DFT results

Within r2SCAN, the 121Sb Mössbauer spectrum of Sr2Au3Sb [Fmmm] is found to have an isomer shift against InSb (Sb) of 0.53 mm/s, a quadrupole coupling (Sb) of 7.65 mm/s, a field gradient Vzz (Sb) of -17.5 ×10²¹ V/m² and a field gradient's asymmetry (Sb) of 0.03. K₃Tm₃US₈ [R-3m, #166] was studied in r2SCAN+rVV10, where its volume equals 27 Å³/atom. Within r2SCAN, CuInCrS₄ [Imma, #74] is found to have a magnetisation of 0.18 T and a spin polarisation at Fermi level of 72 %. Within r2SCAN, Sr₂Pd₆Ge [Fm-3m, #225] is found to have a mean Bader basin volume (Sr) of 16.7 Å³, a mean Bader basin volume (Pd) of 20.7 Å³ and a mean Bader basin volume (Ge) of 14.3 Å³. Pb₄Po₃I₂ [C2/m, #12] was studied in r2SCAN+rVV10, where its theoretical band gap equals 0.9 eV. Within r2SCAN, VW3Cr2B4 [Amm2] is found to have a volume of 10 Å³/atom. K₆PaO₆ [R-3, #148] was studied in r2SCAN, where its energy of formation equals -2.1 eV/atom. Within r2SCAN+rVV10, La₁₀As₃Se₇ [C2/m, #12] is found to have a theoretical band gap of 0.0 eV.